1. β-Si3N4 (No. 176), Ti in an interstitial position (Ti_i), charge +1, spin 3/2, about S6 symmetry, nucleus: Si with 4 N at 1.73 to 1.74 Å, 5.75 Å from the atom with the most spin, mean of 6 alike: PBEsol on HSE06 geometries (remark: the isotropic part lacks core polarization) isotropic ²⁹Si hyperfine coupling a -0.63 MHz, axial ²⁹Si hyperfine coupling b (A∥ = a + 2b) -0.11 MHz
2. zircon-type HfSiO4, vacancy–vacancy complex (V_Si–V_O), charge -3, spin 1/2, about Cs symmetry, nucleus: Si with 4 O at 1.63 Å, 2.93 Å from the atom with the most spin: r2SCAN on HSE06 geometries (remark: the isotropic part lacks core polarization) isotropic ²⁹Si hyperfine coupling a -48.1 MHz, axial ²⁹Si hyperfine coupling b (A∥ = a + 2b) -0.90 MHz
3. diamond cubic Si, Y in an interstitial position (Y_i), charge +2, spin 1/2, about C3v symmetry, nucleus: Si with 4 Si at 2.31 to 2.54 Å and 1 Y at 2.55 Å, 2.55 Å from the atom with the most spin: HSE06 (remark: the isotropic part lacks core polarization) isotropic ²⁹Si hyperfine coupling a -102 MHz, axial ²⁹Si hyperfine coupling b (A∥ = a + 2b) -4.13 MHz
4. 4H-SiC, W in an interstitial position (W_i), 4H polytype, charge +3, spin 1/2, about Cs symmetry, nucleus: Si with 4 C at 1.83 to 1.99 Å and 1 W at 2.50 Å, 2.5 Å from the atom with the most spin, mean of 2 alike: DD-PBE0 on HSE06 geometries (remark: the isotropic part lacks core polarization) isotropic ²⁹Si hyperfine coupling a 11.4 MHz, axial ²⁹Si hyperfine coupling b (A∥ = a + 2b) -1.14 MHz
5. α-quartz SiO2 (No. 154), O self-interstitial (O_i), charge +1, spin 1/2, about C1 symmetry, nucleus: Si with 4 O at 1.60 to 1.63 Å, 4.03 Å from the atom with the most spin: DD-PBE0 on HSE06 geometries (remark: the isotropic part lacks core polarization) isotropic ²⁹Si hyperfine coupling a 0.77 MHz, axial ²⁹Si hyperfine coupling b (A∥ = a + 2b) -0.20 MHz
6. Si2N2O (No. 36), Zn substitutional on Si (Zn_Si), charge -1, spin 1/2, about C1 symmetry, nucleus: Si with 1 O at 1.62 Å and 3 N at 1.71 to 1.73 Å, 1.73 Å from the atom with the most spin, the lower in isotropic coupling's size of 2 such: r2SCAN on HSE06 geometries (remark: the isotropic part lacks core polarization) isotropic ²⁹Si hyperfine coupling a 26.3 MHz, axial ²⁹Si hyperfine coupling b (A∥ = a + 2b) 0.29 MHz
7. zincblende Si0.5Ge0.5, vacancy–P complex (V_Si–P_Ge), an ordered alloy, charge 0, spin 1/2, about Cs symmetry, nucleus: Si with 4 Ge at 2.39 to 2.41 Å, 2.4 Å from the atom with the most spin, mean of 2 alike: PBEsol on HSE06 geometries (remark: the isotropic part lacks core polarization) isotropic ²⁹Si hyperfine coupling a -9.44 MHz, axial ²⁹Si hyperfine coupling b (A∥ = a + 2b) -3.62 MHz